DFT-PBEsol predicts that Al₂Cu₂Dy [I4/mmm] has a shear modulus of 45 GPa and a Young's modulus of 119 GPa. DFT-r2SCAN predicts that monoclinic CsHgSbTe$_{3}$ [#11] has a shear modulus of 10 GPa and a Young's modulus of 23 GPa. DFT-r2SCAN predicts that tetragonal HgNbO$_{3}$ [#92] has a shear modulus of 51.1 GPa and a Young's modulus of 131 GPa. r2SCAN+U gives hexagonal Cu$_{4}$Co$_{3}$AlO$_{8}$ [#194] a shear modulus of 77 GPa and a Young's modulus of 204 GPa. DFT-r2SCAN predicts that cubic PdPtCu$_{6}$ [#225] has a shear modulus of 56 GPa and a Young's modulus of 152 GPa. r2SCAN+rVV10 predicts that Bi2Hg4TaO4F4 [P-1] has a shear modulus of 18 GPa and a Young's modulus of 49 GPa. r2SCAN+U predicts that monoclinic K$_{5}$CuO$_{2}$(O$_{2}$) [#9] has a shear modulus of 15 GPa and a Young's modulus of 39 GPa. r2SCAN+rVV10 predicts that orthorhombic CdGaSbS [#31] has a shear modulus of 25 GPa and a Young's modulus of 65 GPa. DFT-r2SCAN gives SnNb2O5F [Pmm2] a shear modulus of 54 GPa and a Young's modulus of 145 GPa. r2SCAN+rVV10 predicts that orthorhombic Li$_{2}$PbSe$_{3}$ [#36] has a shear modulus of 10 GPa and a Young's modulus of 27 GPa. r2SCAN+rVV10 gives Ba2CuGa3 [P-6m2] a shear modulus of 18 GPa and a Young's modulus of 48 GPa. DFT-PBEsol predicts that Ti3N5 [P4/mmm] has a shear modulus of 99 GPa and a Young's modulus of 256 GPa. DFT-r2SCAN gives CsSi8H [P21/m] a shear modulus of 38 GPa and a Young's modulus of 91 GPa. DFT-r2SCAN predicts that tetragonal LiMgHf [#129] has a shear modulus of 29 GPa and a Young's modulus of 69 GPa. r2SCAN+rVV10 predicts that Cd2ZnSe3 [Imm2] has a shear modulus of 18 GPa and a Young's modulus of 50 GPa. r2SCAN+rVV10 predicts that monoclinic In$_{2}$Te$_{3}$Se$_{2}$ [#8] has a shear modulus of 17 GPa and a Young's modulus of 41 GPa. r2SCAN+U gives orthorhombic Rb$_{5}$NiO$_{4}$ [#61] a shear modulus of 10 GPa and a Young's modulus of 26 GPa. DFT-r2SCAN predicts that MgB12 [Fm-3m] has a shear modulus of 178 GPa and a Young's modulus of 416 GPa. DFT-r2SCAN predicts that monoclinic AgGeSbS$_{3}$ [#14] has a shear modulus of 11 GPa and a Young's modulus of 29 GPa. DFT-PBEsol predicts that hexagonal Zr$_{2}$NbC$_{3}$ [#194] has a shear modulus of 158 GPa and a Young's modulus of 396 GPa. r2SCAN+rVV10 gives orthorhombic GeSi [#62] a shear modulus of 63 GPa and a Young's modulus of 151 GPa. DFT-r2SCAN predicts that hexagonal CaNb$_{2}$CN$_{2}$ [#194] has a shear modulus of 156 GPa and a Young's modulus of 382 GPa. r2SCAN+rVV10 gives monoclinic Hg$_{2}$GaTe$_{3}$I [#8] a shear modulus of 10 GPa and a Young's modulus of 25 GPa. DFT-r2SCAN predicts that tetragonal TiAl$_{7}$ [#129] has a shear modulus of 52 GPa and a Young's modulus of 134 GPa. r2SCAN+rVV10 predicts that tetragonal KInBi [#129] has a shear modulus of 4 GPa and a Young's modulus of 12 GPa. DFT-r2SCAN predicts that MnCs₃H₅ [I4/mcm] has a shear modulus of 8 GPa and a Young's modulus of 21 GPa. DFT-r2SCAN gives tetragonal TiV$_{4}$MoSi$_{2}$ [#115] a shear modulus of 85 GPa and a Young's modulus of 225 GPa. DFT-r2SCAN gives fluorite-type CoSi2 [Fm-3m] a shear modulus of 80 GPa and a Young's modulus of 211 GPa. When it is measured, the Young's modulus is 160 GPa. DFT-r2SCAN predicts that hexagonal CoMoN$_{2}$ [#194] has a shear modulus of 134 GPa and a Young's modulus of 346 GPa. DFT-r2SCAN predicts that monoclinic AgGeSbSe$_{3}$ [#14] has a shear modulus of 8 GPa and a Young's modulus of 19 GPa. DFT-r2SCAN predicts that trigonal Sc$_{2}$In$_{3}$Al$_{3}$S$_{12}$ [#149] has a shear modulus of 9 GPa and a Young's modulus of 23 GPa. r2SCAN+U predicts that rhombohedral MgMnTi$_{2}$O$_{6}$ [#146] has a shear modulus of 83 GPa and a Young's modulus of 215 GPa.